DFT results

formula & system & method & theoretical E$_g$^dir [eV] \\
\hline
AlBP$_2$ & atomically thin sheet & PBE0@PBE & 3.139 \\